Formula; Functional; Remark; Log10 of the forward rate constant in s⁻¹ (200 °C); Log10 of the forward rate constant in s⁻¹ (300 °C); Log10 of the forward rate constant in s⁻¹ (400 °C); Log10 of the backward rate constant in s⁻¹ (300 °C, per site at unit coverages); Log10 of the reaction probability per collision from the gas (300 °C)
AlClF2* → AlClF* + F* over the clean Al-terminated D023-ZrAl3(110) surface; harmonic transition-state theory on rev-vdW-DF2; this method missed its lab check on barriers; 7.8; 8.8; 9.4; 10.6; 0.0